DFT results

PBEsol gives a neutral C interstitial in Fe3ZnAl4 [P4/mmm] (32-atom cell, from the pure elements) a formation energy of 1.22 eV.
PBEsol predicts that a neutral vacancy on the Pb sublattice (site 2 of 2) in I5 In1 Pb2 [Fmmm, no. 69] (32-atom supercell) has a theoretical maximum gap around the Fermi energy of 1.691 eV and a theoretical gap between the highest occupied and lowest unoccupied levels of 0.000 eV.
r2SCAN predicts that the neutral C self-interstitial in Ni$_3$C (nickel carbide) [P6$_3$22, no. 182] (24-atom supercell) has a maximum change in position of a host atom of 0.144 angstrom.
rigid-ion Morse (force field) predicts that Ca1 O4 Sr1 Zn2 [Pmn2$_1$, no. 31] has a shear sound speed (polycrystalline) of 2.995 km/s and a Debye temperature Θ$_D$ from the average sound velocity of 422.5 K.
HSE06 predicts that BaAu2Ga2 [I4/mmm] has a near-Fermi-level density of states (DOS, window half-width ≈ 0.4 eV) of 0.452 states/eV per atom.
HSE06+D3(BJ) gives an isolated sheet of Mo2 S5 Te1 W1 [Cm, no. 8] (layer number N = 1) a theoretical lowest direct band-gap energy E$_{dir}$ of 2.048 eV.
PBEsol predicts that a neutral vacancy on the Si sublattice (site 1 of 2) in O8 Sc1 Si2 Ta1 [I$\bar{4}$, no. 82] (48-atom supercell) (remark: doubtful) has a theoretical maximum gap around the Fermi energy of 2.783 eV.
r2SCAN predicts that the (010) surface plane of Sn1 Y2 Zn1 [P2$_1$/m, no. 11] (8.4-Å-thick slab) has a near-Fermi-level density of states (DOS, window half-width ≈ 0.2 eV) of 0.859 states/eV per atom.
LDA gives the (001) surface plane of Ge3 Si3 Ta2 W1 [C2, no. 5] (19.8-Å-thick slab) (remark: doubtful: it includes the strain energy of another functional's geometry) a surface energy γ of 2.18 J/m2.
SevenNet-0 (machine-learned potential) gives the (10$\bar{1}$0) surface plane of In3 Ni1 Sn2 Y3 [P$\bar{6}$2m, no. 189] (6.5-Å-thick slab) a surface energy γ of 0.77 J/m2.
r2SCAN predicts that the (100) surface plane of Al1 In1 Sr6 [I4/mmm, no. 139] (11.4-Å-thick slab) has a surface energy γ of 0.45 J/m2.
r2SCAN predicts that the (010) surface plane of Ca1 La2 O6 Zr1 [P2$_1$/c, no. 14] (12.0-Å-thick slab) has a surface energy γ of 1.10 J/m2.